{"compound": "a-InGaZnO4 (cooling rate 3 K/ps)", "system": "O atom (bonded to 1 In, 1 Ga and 1 Zn at 1.84 to 2.19 Å), pristine structure from quench run 1", "method": "HSE06 on r2SCAN geometries", "remark": "such values missed their lab check; a learned potential made the glass", "¹⁷O NMR quadrupolar coupling parameter C_Q [MHz]": -2.57}